PBEsol (partly with r²SCAN force constants) + T-matrix and Boltzmann transport run on GaN, Ga-site Rh, N_defect = 1e20 cm^-3, charge state +2, free-carrier scattering omitted (remark: the same calculation in r2SCAN missed its lab check on dopants that give free carriers; the defect's scattering is probably a little low; from a small supercell, whose images affect the defect strongly) finished: avg. phonon-defect scattering rate (ΔIFC only, f = 1 THz) = 0.023 ns⁻¹, avg. phonon-defect scattering rate (ΔIFC only, f = 1.5 THz) = 0.14 ns⁻¹, avg. phonon-defect scattering rate (ΔIFC only, f = 2 THz) = 0.52 ns⁻¹, avg. phonon-defect scattering rate (ΔIFC only, f = 3 THz) = 5.8 ns⁻¹, avg. phonon-defect scattering rate (ΔIFC only, f = 4 THz) = 64 ns⁻¹, avg. phonon-defect scattering rate (ΔIFC only, f = 6 THz) = 47 ns⁻¹
r²SCAN+rVV10 run on OH over Mo(110) half covered by a (2×1) O adlayer in threefold hollows, not dissociated, surface concentration 0.89E14 cm-2 (remark: not checked against measurements) finished: adsorption energy (negative if bound) = -4.28 eV
DD-PBE0 run on +2 charge state of a peroxide created by self-trapping of holes in a-In-Ga-O (In-to-Ga ratio of 1 to 5), on atoms within a few Å of an O site at the VBM, initially bonded to Ga (1.81 Å), Ga (1.98 Å) and In (2.07 Å) (remark: a learned potential made the glass; not checked against measurements, and a related check on crystals missed; one site in one model) finished: transition level (+2/0) below E_c = 2.76 eV, transition level (+2/0) above E_v = 1.62 eV
rev-vdW-DF2 run on reaction Al(hfac)(CH3)2* → Al(hfac)(CH3)* + CH3* on Rh(111), hfac: hexafluoroacetylacetonate (remark: this method puts whole depositions too far uphill; a bond is so stretched that an adsorbate may be little more than its pieces) finished: ΔE_rxn (species adsorbed separately) = -0.40 eV
DFT-r2SCAN run on yttrium-doped wurtzite Al0.75Sc0.25N (8.33% of cation sites), film orientation (0001), biaxial strain -1%, one Al32Sc12Y4N48 SQS, switching path: uniform, via layered hexagonal (remark: not checked against measurements) finished: energy barrier to polarisation reversal, ΔE_b = 351.1 meV per formula unit, reaction energy of polarization switching, E_final − E_initial, without dopant rearrangement = 14.4 meV per formula unit
ωB97M-V//r²SCAN+rVV10 run on Si0.5Ge0.5(100)-(2×1), with one Cl on each dimer atom, etch step (*Si)2(*SiCl)GeCl + HCl(g) → (*Si)2GeCl2 + *SiHCl (HCl breaking the Ge-Si dimer bond), at a site where one Ge atom starts bonded to Cl at 2.16, Si at 2.40, Si at 2.41, Si at 2.46 Å, 1.22 nm² cell (remark: r2SCAN+rVV10 missed its lab check on barriers; one random arrangement of the alloy) finished: intrinsic barrier from the adsorbed state = 1.94 eV, saddle-point energy relative to the separated reactants = 1.78 eV, activation energy of the reverse reaction = 1.69 eV, overall barrier (largest rise from any state to a later one) = 1.94 eV
r²SCAN-D4//ωB97X-D3(BJ) run on CF3CO⁻ formation from (CF3CO)2O by gas-phase DEA with loss of neutral CF3CO2, parent molecule: trifluoroacetic anhydride (remark: not checked against measurements) finished: minimum energy thermochemically required for the reaction at 0 K = 2.14 eV
PBEsol ΔSCF on r²SCAN+rVV10 geometries run on Ru(0001) (clean surface), Cl atom (in C10H10ClHf; bonded to Hf, and to Ru of the surface) of reacted HfCp2Cl2 (split into C10H10ClHf (on Ru) and Cl (on Ru)), adsorbate coverage of 0.99 per nm² (remark: not checked against measurements; other products may be lower) finished: core-level Cl 2p3/2 binding-energy shift (relative to Cl bonded to Hf in gaseous HfCp2Cl2, after adding the adsorbate-free surface's work function) = -0.07 eV
HSE06 ΔSCF run on orthorhombic Hf0.5Zr0.5O2(100) film on an amorphous SiO2 substrate, O atom (bonded to 2 Zr at 2.02 to 2.11 Å and 1 Hf at 2.13 Å; 3.2 Å from the defect's centre; 1.9 Å into the orthorhombic Hf0.5Zr0.5O2 from the interface) at an O vacancy (charge -2; 0.3 Å into the orthorhombic Hf0.5Zr0.5O2 from the interface) in a stack (remark: atoms' shifts narrowly missed their lab check; one small model of the interface; the alloy is an ordered stand-in) finished: defect-induced shift in the O 1s binding energy of the same atom = -0.61 eV
DFT-r2SCAN run on InGaZnO4 quenched into the amorphous state at 3 K ps⁻¹, Zn atom (bonded to 4 O; 3.28 Å from the defect) at an O vacancy holding two H (charge +2; as one H on metal and a hydroxyl; the missing O was bonded to 2 In and 1 Zn; nearest metals In at 2.1 Å, Zn at 2.1 Å, In at 2.2 Å, Ga at 2.9 Å and Zn at 3.4 Å) (remark: such values missed their lab check; a learned potential made the glass; the sign means little, as η is near 1) finished: C_Q (e²qQ/h) of ⁶⁷Zn = -20.8 MHz, asymmetry parameter η of the electric field gradient tensor = 0.99
DFT-r2SCAN run on Al7GaN8 in No. 8, Al-site Hf, ordered alloy, Wyckoff position 4b, coordinated by 4 N at an average distance of 1.89 Å finished: d_min(Hf–N), q = 0 = 2.03 angstrom, Hf displacement from the ideal lattice site, charge state 0 = 0.17 angstrom
DFT-r2SCAN run on amorphous indium gallium zinc oxide with an atomic ratio of In:Ga:Zn = 2:3:1, O atom (bonded to 2 In and 1 Ga; 2.82 Å from the defect) at an O vacancy (charge 0; the missing O was bonded to 1 In and 2 Ga; nearest metals Ga at 1.4 Å, Ga at 1.7 Å, In at 2.3 Å, Ga at 3.5 Å and Zn at 3.6 Å) (remark: not checked against measurements; a learned potential made the glass; with the core hole its sign may differ) finished: initial-state contribution to the O 1s binding energy shift from the average over O atoms in the defect-free film = 0.25 eV, defect-induced initial-state shift in the O 1s binding energy of the same atom = 0.28 eV
r²SCAN-D4//ωB97X-D3(BJ) run on the gas-phase oxidative addition Ni(CO)3 + H2 → NiH2(CO)3 (remark: the same calculation in ωB97M-V missed its lab check on activation energies) finished: singlet TS enthalpy at 298 K with respect to the isolated reactants (step 2 of 2) = 130.4 kJ mol⁻¹
rev-vdW-DF2//r²SCAN+rVV10 run on GaAs(110) with Ga-OH and As-H surface groups, one on each top Ga and As atom, reaction O-H* + SiMe3(NMe2) → O-SiMe3* + HNMe2 (first ligand exchange), surface cell area 1.35 nm² (remark: not checked against measurements) finished: E_ads of the unreacted molecule (negative = bound) = -0.68 eV, net reaction energy including product desorption, from separated reactants to separated products = -0.90 eV, reaction energy excluding product desorption (separated reactants to adsorbed products) = -1.28 eV, E_des (product) = 0.38 eV
HSE06 (relaxed in HSE06) + transition-state theory with r²SCAN prefactors run on interstitial H in amorphous In-Ga-Zn oxide (In:Ga:Zn = 1:3:2), 168-atom sample no. 6 (remark: a learned potential made the glass; the activation energy is too high, to judge by measurements) finished: log₁₀(D / cm² s⁻¹) in charge state +1 at 100 °C = -16.0, log₁₀(D / cm² s⁻¹) in charge state +1 at 200 °C = -12.7, log₁₀(D / cm² s⁻¹) in charge state +1 at 300 °C = -10.6, log₁₀(D / cm² s⁻¹) in charge state +1 at 400 °C = -9.2
rev-vdW-DF2//r²SCAN+rVV10 run on adsorbate-free Si(001)-(2×1) strained biaxially by −3.0% in the surface plane, reaction Ga (second layer) + Si (top layer) → Ga (top layer) + Si (second layer) (direct exchange between the top two layers; the two bonded atoms swap places directly, with no adatom or vacancy to help), surface cell area 2.22 nm² (remark: not checked against measurements) finished: reaction energy = -0.70 eV, reaction energy to the product at the most stable site found = -0.62 eV